Calculated properties

formula  symmetry  system  theory  remark  result
RbMo2O4F5 (010) surface  Imm2, #44  -  HSE06, as a correction to r2SCAN+rVV10  -  ionization potential from the HSE06 hybrid functional 10.02 eV; E_vac − E_CBM (HSE06, most stable face) 5.48 eV
ordered K1.25Li0.75BaMgH6  R3m, #160  -  r²SCAN  -  atomic volume 14.2 A^3/atom
Gd3GaO  Pm-3m, #221  -  r²SCAN  -  largest atomic magnetic moment 7.01 Bohr magnetons; saturation magnetization 0.00 T; magnitude of the spin polarization at the Fermi level 0.00 %; energetic preference for ferromagnetism over the lowest-lying alternative ordering -24 meV per magnetic atom
Sc3O  P-3m1  -  r²SCAN  -  formation energy per atom -1.54 eV atom⁻¹
Ti12Tl5C8 (0001) surface  R3m, #160  -  r²SCAN  on (0001), next to Tl  r2SCAN H2O* dissociation barrier 1.50 eV; r2SCAN E_act for surface dissociation of H2O (gas-phase initial state) 1.36 eV; H2O dissociated-state energy with the fragments next to each other (r2SCAN meta-GGA) 0.86 eV; r²SCAN transition state energy for dissociative chemisorption of H2O 1.36 eV
CoRuAu4Al3  Cmcm  -  r²SCAN  -  volumetric mass density 12.85 g/cc; formation energy ΔEcp relative to the most competing phases 19 meV per atom; cohesive energy 4.32 eV atom⁻¹; Fermi-level density of states 0.28 per eV per atom
ordered ZnSnAs0.5P1.5 (210) surface  C2, #5  -  r²SCAN  -  surface energy γ 0.82 J/m²
KSr2HfTi2ON5  P4/nmm  -  HSE  -  theoretical smallest direct band-gap energy Eg,dir 2.02 eV
Zr2PbB2  P-6m2, #187  -  GGA-PBEsol  -  formation energy per atom -0.78 eV atom⁻¹
Sr3PbGa2Ta2O12  R-3, #148  -  r²SCAN  -  net spin moment 0.00 μ_B/atom
magnesium orthostannate  R-3m, #166  no spin  r2SCAN+rVV10  -  atomic volume 11.2 A^3/atom
Mg4NbRh4Al  Cmmm, #65  -  r²SCAN  -  atomic volume 16.0 A^3/atom
Ba16PbPt7O24 (011) surface  Amm2, #38  -  r²SCAN  may be polar  surface energy γ 0.72 J/m²
RbTiO3 (02-1) surface  P-1, #2  -  r²SCAN  -  surface energy γ 0.39 J/m²
FeCuAl2 (210) surface  Fm-3m, #225  -  r²SCAN  -  vacuum work function 4.34 eV
PrGeBO5  P31  -  r²SCAN  -  B0 148 GPa
Na2Lu4Si7CP2N16  Cm  -  r²SCAN  -  rigidity modulus 104 GPa; modulus of elasticity in tension 262 GPa
LuGa3  P63/mmc  (0001) surface  r2SCAN+rVV10  -  vacuum work function 4.38 eV
CaNiGe  P2_1/c, #14  -  r²SCAN  -  rigidity modulus 29 GPa; modulus of elasticity in tension 76 GPa
Ta5AlC6 (131) surface  C2/m, #12  -  r²SCAN  -  vacuum work function 3.58 eV
MgGe3O7  P-1, #2  -  r²SCAN  -  volumetric mass density 5.61 g/cc; formation energy ΔEcp relative to the most competing phases 66 meV per atom; cohesive energy 5.02 eV atom⁻¹
La4Si4O13 (100) surface  Pc, #7  -  r²SCAN  -  surface energy γ 0.87 J/m²
magnesium germanium nitride  I-42d, #122  -  r²SCAN  -  formation energy per atom -0.70 eV atom⁻¹
HgW2Se2S2  P-3m1  -  r²SCAN  -  atomic volume 21.5 A^3/atom